Computed values

* Sc3SiS2 in No. 71, spin-orbit: if heavy: r2SCAN lowest principal value of ρe-ph at room temperature from r2SCAN with any correction for spin-orbit interaction 15.46 μΩ cm, resistivity anisotropy ρ_max/ρ_min (r2SCAN, with any spin-orbit correction) 1.20, Ziman resistivity ρe-ph at T = 77 K (r²SCAN plus SOC correction, if any) 1.55 μΩ cm, phonon-limited TCR at room temperature (r2SCAN, including any SOC correction) 0.401 % per K, r2SCAN Drude scattering time τ of electrons at room temperature, including any SOC correction 16.2 fs, r2SCAN plasma frequency 4.18 eV